Simulation summary

When the reaction Mo((CH3)3CN)2Cl2* + B* → Mo((CH3)3CN)2Cl* + BCl* on Mo(110) is calculated with optB88-vdW//rev-vdW-DF2 (remark: the same calculation in rev-vdW-DF2 missed its lab check; the barrier may be far too high, as the path may not begin at the reactant's lowest pose), the activation barrier from the separately adsorbed reactants is 1.19 eV.
When the surface reaction CHCHCHCHC(ads) + O(ads) → CHCCHCHC(ads) + OH(ads) on Ru(10-11) is calculated with rev-vdW-DF2 (remark: this method missed its lab check), the activation barrier from the separately adsorbed reactants is 1.70 eV.
When the surface reaction CH3C(ads) + O(ads) → CH2C(ads) + OH(ads) on Ir(211) is calculated with optB88-vdW//rev-vdW-DF2 (remark: the same calculation in rev-vdW-DF2 missed its lab check), the activation barrier from the separately adsorbed reactants is 1.38 eV.